Simulation summary

AlCl3 (C2/m), at 2 GPa
functional: GW (G0W0 from PBE)
calculated band gap: 7.58 eV